First-principles data

Compound & Space group & System & Functional & Remark & Gallium-69 hyperfine parameter along the principal axis of weakest coupling [MHz] & Gallium-69 hyperfine parameter along the principal axis of second-strongest coupling [MHz] & Gallium-69 hyperfine parameter along the principal axis of strongest coupling [MHz] \\
\hline
wurtzite gallium(III) nitride & P6_3mc & Ga vacancy defect (Vac_{Ga}), charge -1, spin 1, about Cs symmetry, nucleus: Ga with 4 N at 1.86 to 1.98 Å, 3.85 Å from the atom with the most spin, mean of 2 alike & hybrid DFT (HSE06) & the isotropic part lacks core polarization & -4.10 & -4.86 & -5.29 \\